DyFeSi in P4/nmm
functional: DFT (r2SCAN)
largest sphere-integrated spin magnetic moment (4f moments omitted): 2.34 μ_B

tetragonal TbCr2Si2 in I4/mmm
functional: DFT (r2SCAN)
largest sphere-integrated spin magnetic moment (4f moments omitted): 2.89 μ_B

orthorhombic Sm2USe5 in Pnma
functional: r²SCAN+rVV10
largest sphere-integrated spin magnetic moment (4f moments omitted): 1.94 μ_B
mean spin splitting ⟨ΔEs⟩ of the filled bands (topmost 1 eV): 0.009 eV
average spin splitting in the lowest 1 eV of unoccupied states: 0.007 eV
energy difference E_non-AM − EAM between the most stable non-altermagnetic and altermagnetic orders: 0.3 meV per magnetic atom

Nd3MnAlS7 in P63
functional: DFT (r2SCAN)
largest sphere-integrated spin magnetic moment (4f moments omitted): 4.22 μ_B
mean spin splitting ⟨ΔEs⟩ of the filled bands (topmost 1 eV): 0.018 eV
average spin splitting in the lowest 1 eV of unoccupied states: 0.018 eV
energy difference E_non-AM − EAM between the most stable non-altermagnetic and altermagnetic orders: 0.0 meV per magnetic atom